Task: estimate the r²SCAN+rVV10 result for a shorted capacitor of tetragonal (P4mm) PbTiO3 (001) between SrO-ended SrRuO3(001) electrodes (25 cation planes thick, ending in TiO2, cubic perovskite SrRuO3 strained to fit the film, abrupt single-domain model, planes counted from the interface that the polarization points away from) (remark: not checked against measurements).
Answer: plane-resolved DOS at E = EF in cation plane no. 19 0.00014 per eV per cation, plane-resolved DOS at E = EF in cation plane no. 20 0.00025 per eV per cation, plane-resolved DOS at E = EF in cation plane no. 21 0.020 per eV per cation, plane-resolved DOS at E = EF in cation plane no. 22 0.0016 per eV per cation, plane-resolved DOS at E = EF in cation plane no. 23 0.22 per eV per cation and plane-resolved DOS at E = EF in cation plane no. 24 0.0034 per eV per cation